Formula  Symmetry  Method  Result
IrMoO5  Amm2  PBEsol  a-axis length 3.744 angstrom; b 3.897 angstrom; c 12.33 angstrom
Cd2Zn5S6Se  R3m  HSE06  a-axis length 3.939 angstrom; c 68.42 angstrom